[r2SCAN meta-GGA] Mg2NbBO6 (#62): net spin moment = 0.00 μ_B/atom
[r2SCAN+rVV10] Ba2SrUO6 (R-3): net spin moment = 0.00 μ_B/atom
[r2SCAN+rVV10] rock-salt GaN: net spin moment = 0.00 μ_B/atom
[DFT (PBEsol)] Th2Tc3Ga (#166): net spin moment = 0.00 μ_B/atom
[r2SCAN+rVV10] SrIn2C4 (#191): net spin moment = 0.00 μ_B/atom
[r2SCAN+D3] NH3F (#166): net spin moment = 0.00 μ_B/atom
[r2SCAN+rVV10] Na4SrP2 (#166): net spin moment = 0.00 μ_B/atom
[r2SCAN meta-GGA] Li4(BH4)Cl3 (#185): net spin moment = 0.00 μ_B/atom
[r2SCAN+rVV10] KBi (#19): net spin moment = 0.00 μ_B/atom
[DFT (PBE)] LiMgPd2Sb2 (P-4m2): net spin moment = 0.00 μ_B/atom
[r2SCAN+D4] AlTeBr3Cl4 (P213): net spin moment = 0.00 μ_B/atom
[r2SCAN meta-GGA] SrBi2Po4 (#166): net spin moment = 0.00 μ_B/atom
[r2SCAN+rVV10] C2ON2 (Cm): net spin moment = 0.00 μ_B/atom
[r2SCAN meta-GGA] Rb2SbClF4 (Cmcm): net spin moment = 0.00 μ_B/atom
[vdW-DF-cx] CaPbS2 (#123): net spin moment = 0.00 μ_B/atom
[r2SCAN+rVV10] CaBrCl (Pbca): net spin moment = 0.00 μ_B/atom
[r2SCAN meta-GGA] BaB8O6 (C2/m): net spin moment = 0.00 μ_B/atom
[optB86b-vdW] Sn2Sb2PoTe4 (P-3m1): net spin moment = 0.00 μ_B/atom
[r2SCAN+rVV10] KGa2I3Br4 (Cm): net spin moment = 0.00 μ_B/atom
[HSE06 hybrid DFT] Cs4TeO5 (#79): net spin moment = 0.00 μ_B/atom
[r2SCAN meta-GGA] Ru2Ir7C (R3m): net spin moment = 0.00 μ_B/atom
[HSE06 hybrid DFT] layered α-LiAlO2: net spin moment = 0.00 μ_B/atom
[r2SCAN+rVV10] NdRu2Rh2B4 (#81) (remark: 4f moments left out): net spin moment = 0.00 μ_B/atom
[r2SCAN+rVV10] K3MoH9 (#194): net spin moment = 0.00 μ_B/atom
[r2SCAN meta-GGA] CaCoPt2Si2 (#65): net spin moment = 0.00 μ_B/atom
[r2SCAN+rVV10] CsCuO2 (#63): net spin moment = 0.00 μ_B/atom
[r2SCAN meta-GGA] La3YO4F4 (P-43m): net spin moment = 0.00 μ_B/atom
[r2SCAN meta-GGA] GaSbO4 (#18): net spin moment = 0.00 μ_B/atom
[vdW-DF-cx] CsScI3 (#194): net spin moment = 0.00 μ_B/atom
[r2SCAN meta-GGA] RbAl3Te5 (#8): net spin moment = 0.00 μ_B/atom
[r2SCAN meta-GGA] barium monoferrite (BaFe2S4): net spin moment = 0.00 μ_B/atom
[r2SCAN meta-GGA] LaAgTiO4 (#129): net spin moment = 0.00 μ_B/atom